Computed values

When LB4 (Li2B4O7) (space group No. 110) is calculated with revPBE+D3, the bulk modulus is 42 GPa.

When δ′-LiAl3 is calculated with rev-vdW-DF2, the bulk modulus is 64 GPa.